First-principles data

SiH3N(CH3)2* dissociation to N(CH3)2* and SiH3* on the Si-terminated NbSi2(10-12) surface at a precoverage of 6.5 Br nm⁻², supercell area of 1.53 nm² | rev-vdW-DF2 (remark: the surface itself rearranges) | transition-state N–Si bond length for the bond being broken: 2.80 Å | TS imaginary mode frequency with a frozen slab (absolute value): 110 cm⁻¹ | net QTAIM charge on the adsorbate in the transition state: -0.99 e | zero-point energy contribution to the forward activation barrier: -0.02 eV